Task: estimate the r2SCAN+rVV10 result for Fe substituting for S in free-standing monolayer 2H-MoS$_2$ (remark: a lower bound, as the guest's own compounds aren't counted; not checked against measurements).
Answer: neutral defect formation energy (Mo-rich, Fe from bcc Fe) 2.70 eV and neutral defect formation energy (S-rich, Fe from bcc Fe) 4.09 eV